Simulation summary

Formula	Symmetry	System	Functional	Remark	Result	expt.
FeSi-type OsSi	P213	-	DFT (LDA)	-	calculated band gap Eg 0.47 eV	band gap = 0.34 eV (cubic FeSi type, 300 K)
Sb2TiAlO6	Pmm2	under 7.5 GPa pressure	DFT-PBEsol	-	a 3.690 angstrom; b-axis lattice constant 7.405 angstrom; lattice constant c 4.110 angstrom; density 6.127 g/cc; mean nearest-neighbor separation 1.899 angstrom; smallest first-neighbour distance of aluminum 1.776 angstrom	-
YSc2AlN4	Cmme	-	DFT-PBE	-	hole effective mass mh* harmonically averaged over directions 0.365 mₑ; ΔE relative to the I4/mmm configuration 29.08 meV per atom	-
CoNiPAs	Pmm2	-	PET-OMat-S (machine-learned potential)	-	lowest zone-center optical phonon frequency (negative if imaginary) -49.13 cm^-1	-
PdSe2	Pa-3	started as Pbca	rVV10	-	K0 83 GPa	-
hexagonal La2O3	P-3m1	+3% biaxial strain parallel to (0001), zero out-of-plane strain	DFT-PBE	-	calculated minimum direct energy gap 3.941 eV	La2O3 (C-form, Ia-3): optical gap = 5.6 eV (film, onset of strong absorption, UV absorption edge)
Sn7C	Cm	-	DFT-PBE	-	volume 31.2 Å^3/atom	-
Y4Pd4AlBi	P4/m	-	DFT-PBE	-	density of electronic states g(E) within roughly 0.2 eV on either side of the Fermi level 0.572 states/eV per atom	-
PbCdSeTe	R3m	-	MACE-MPA-0 (machine-learned potential)	-	volume 29.4 Å^3/atom	-
PbCd4S4Se	I-4m2	-	DFT (LDA)	-	calculated minimum direct energy gap 0.981 eV	-
GaP	P6_3/mmc	-	DFT (LDA)	-	calculated band gap Eg 0.23 eV	GaP (phase not stated): band gap = 2.26 eV (indirect, p-type)
SrNi4O7	C2/c	-	PBE+U	-	enthalpy of formation -1.22 eV atom⁻¹	-
PtZnSi	F-43m	-	DFT-PBEsol	-	enthalpy of formation -0.44 eV atom⁻¹	-
anti-La2O3-type Mg3Sb2	-	ε_biax = -2.25% in the (0001) plane	MACE-MPA-0+D3(BJ) (machine-learned potential)	-	lowest zone-center optical phonon frequency (negative if imaginary) 73.80 cm^-1	-
Cd2SnGeO6	R3	-	SevenNet-l3i5+D3(BJ) (machine-learned potential)	-	enthalpy of formation -1.46 eV atom⁻¹	-
TaW2MoSe8	Pmm2	-	GFN1-xTB (tight binding)	-	density of electronic states g(E) within roughly 0.4 eV on either side of the Fermi level 0.286 states/eV per atom; Hill shear modulus 32.30 GPa; Hill Young's modulus EH 80.71 GPa	-
GaAl5Sb6	Pm	shear strain of +2.25% between the [010] and [100] directions	PET-OMAD-S (machine-learned potential)	-	elastic strain energy 1.403 meV per atom; shear stress 0.696 GPa	-
Sn6SbAs3	R-3m	-	DFT-PBEsol	doubtful: the k-mesh, or the interpolation on it, may be too coarse	density of electronic states g(E) within roughly 0.2 eV on either side of the Fermi level 0.277 states/eV per atom	-
fluorite-type CoSi2	Fm-3m	under 12 GPa pressure	GFN1-xTB (tight binding)	without LO-TO splitting	maximum zone-center phonon frequency (no LO-TO splitting) 392 cm^-1	-
TaSi7C8	R3m	+1.6% strain applied along the [0001] axis	GFN1-xTB (tight binding)	doubtful: the average over energy may be far from the value at the Fermi level itself, and can even change the other way	density of electronic states g(E) within roughly 0.4 eV on either side of the Fermi level 0.156 states/eV per atom	-
YAl2BN4	Pm	-	DFT-PBE	-	enthalpy of formation -1.09 eV atom⁻¹	-
HfSnS2Se2	P3m1	under 4 GPa pressure	PBE+D3(BJ)	-	lowest zone-center optical phonon frequency (negative if imaginary) 32.68 cm^-1	-
Li2HfMoO6	R3	-1.5% uniaxial strain along [0001], other dimensions held	DFT-PBEsol	-	mean nearest-neighbor separation 1.932 angstrom; smallest first-neighbour distance of oxygen 1.843 angstrom; largest O–ligand distance in the first coordination shell 2.168 angstrom	-
MgZn5O6	Cm	+1.6% biaxial strain in the (001) plane, other dimensions held	DFT-r2SCAN	-	calculated minimum direct energy gap 1.462 eV	-
MnPO4	Cmcm	ε_biax = +2% in the (001) plane	DFT-PBE	-	largest P–ligand distance in the first coordination shell 1.575 angstrom; strain perpendicular to the (001) plane -1.445 %	-
Sn4Ge3Si3	Imm2	-	DFT-PBE	doubtful	density of electronic states g(E) within roughly 0.2 eV on either side of the Fermi level 0.079 states/eV per atom	-
BaSrHfPbO6	F-43m	-	DFT-PBEsol	-	volume 14.7 Å^3/atom	-
TiTaCo6	P4/mmm	+3% strain applied along the [100] axis	SevenNet-0 (machine-learned potential)	-	elastic strain energy 3.201 meV per atom; uniaxial tensile stress (negative in compression) 3.045 GPa	-
Li2TiO3	C2/c	-	PET-MAD-S 1.6 (machine-learned potential)	-	volume 8.6 Å^3/atom	-
TaMo2CN2	P-6m2	-	DFT-PBEsol	-	enthalpy of formation -0.75 eV atom⁻¹	-
Ru3Co	Pmm2	-	MACE-MPA-0 (machine-learned potential)	-	enthalpy of formation 0.09 eV atom⁻¹	-
Li2Ag4Se3	P-3m1	-	PBE+D3(BJ)	doubtful	density of electronic states g(E) within roughly 0.2 eV on either side of the Fermi level 0.139 states/eV per atom	-